DFT results

## lead zirconate titanate 50/50 (space group P4mm, tetragonal)
SevenNet-0 (machine-learned potential) results
relative energy vs. the Pmm2 polymorph: -9.30 meV per atom